First-principles data

- ordered In$_{0.2}$Ga$_{0.8}$P$_{0.8}$Sb$_{0.2}$ (No. 160), shear strain of +6.75% between the [11-20] and [1-100] directions: DFT (PBEsol) lowest optical phonon at the zone centre (negative if imaginary) 35.70 cm⁻¹